orthorhombic FeB2 in #59 | DFT (PBEsol) | modulus of rigidity 153 GPa | Young's modulus E 391 GPa